Computed values

[optB88-vdW//r2SCAN+rVV10] methylated amorphous SiO2 (a model of SiOCH), with 2.8 Si-CH3 and 1.4 OH per nm², inhibitor layer of acetic acid (bound by AcOH + OH* → C2H3O2* + H2O), 1.45 nm² cell (remark: r2SCAN+rVV10 missed its lab check on layers' densities and losses; another form might fill its gaps; one patch of a glass that a learned potential made; the slab may have a lower form): saturation coverage (until sites run out or further molecules gain over 0.6 eV less than the first) = 0.7 molecules per nm²